DFT results

Crystal	Symmetry	System	Theory	E_vac − E_CBM [eV]
orthorhombic F4 Fe1 Zn1	Cmmm, no. 65	(110) facet, F termination above Fe, from the bulk band edges	HSE06	3.4
monoclinic Gd3 O24 Y13	C2, no. 5	(110) facet, Y termination above GdY2O6, from the bulk band edges	r2SCAN	0.6
tetragonal As2 Ca1 O8 Zr1	I-4m2, no. 119	(112) facet, 2 O termination above O, from the bulk band edges	r2SCAN	3.0
triclinic Ag6 Bi1 F12	P-1, no. 2	(010) facet, half a layer of F termination above Ag, half a layer of F and Ag, from the bulk band edges	r2SCAN	6.4
half-Heusler TiRhSb	-	(100) facet, TiSb termination above Rh, from the bulk band edges	HSE06	3.0
hexagonal Ba6 O17 Ti4 Y2	P63/mmc, no. 194	(10-10) facet, Ba2O4 (out of Ba4Ti4O6) termination above 2 O, Ba2Ti4O2 (out of Ba4Ti4O6) and 8 O, from the bulk band edges	HSE06	2.1
MgMnGa4Se8	P-4	(102) surface, ending in MgGa2Se3 over Se, from the bulk band edges	HSE06	3.8
half-Heusler ZrPtSn	-	(100) facet, half a layer of Pt termination above ZrSn, from the bulk band edges	r2SCAN	3.6
orthorhombic ordered Mg0.5Zn0.5S	Pna21, no. 33	(100) facet, MgZnS2 termination above MgZnS2, from the bulk band edges	HSE06	3.0
monoclinic Ca1 O5 Si1 Sn1	C2/c, no. 15	(11-2) facet, O termination above O and O, from the bulk band edges	HSE06	4.1
monoclinic Ba1 Mg2 O7 Si2	C2/c, no. 15	(11-2) facet, Ba termination above BaO and 4 O, from the bulk band edges	HSE06	0.6
Cs3Nb2Br9	P63/mmc	(10-11) surface, ending in Br over Cs, from the bulk band edges	r2SCAN+rVV10	3.7
berthierite (FeSb2S4)	-	(001) facet, S termination above S and Fe, from the bulk band edges	r2SCAN	4.8
MgTe	P42/mnm	(100) surface, ending in Mg over Te, from the bulk band edges	r2SCAN+rVV10	3.3
rhombohedral Ba1 Ge7 P12	R-3, no. 148	(02-21) facet, P termination above P, from the bulk band edges	HSE06	3.6
monoclinic Ca1 Cu1 Te3 Y1	P21/m, no. 11	(10-1) facet, Ca termination above Te, from the bulk band edges	r2SCAN+rVV10	3.3